Computed values

Calculations on Al on Mg's site next to N on O's site in MgO in Fm-3m (charge +1, spin 1/2, about C2v symmetry, nucleus: Mg with 5 O at 2.10 to 2.11 Å and 1 N at 2.24 Å, 2.24 Å from the atom with the most spin) with HSE06 (remark: the isotropic part lacks core polarization) yield an isotropic part of the ²⁵Mg hyperfine tensor of 2.22 MHz and a ²⁵Mg axial hyperfine parameter b (A∥ = a + 2b) of -0.17 MHz.